Formula & Space group & Case & Method & Remark & Result \\
\hline
HfZr5Fe8In2 & C2/m & - & r2SCAN & - & mean density of states in a window of roughly ±0.4 eV centred on EF 0.845 states/eV per atom; ΔH_mix relative to Hf3Fe4In (R-3m) and Zr3Fe4In (R-3m) -4.649 meV/atom \\
MgRh2Al & Fm-3m & - & r2SCAN & - & volume 13.8 Å³ per atom \\
ZnSrBaSeO6 & F-43m & - & LAK & doubtful: it includes the strain energy of another functional's geometry & ΔH_mix relative to Ba2ZnSeO6 (Fm-3m) and Sr2ZnSeO6 (Fm-3m) 11.93 meV/atom \\
GaPtV & I4mm & (100) facet, 9.7 Å slab & r2SCAN+SOC & - & surface energy σ 2.07 J/m² \\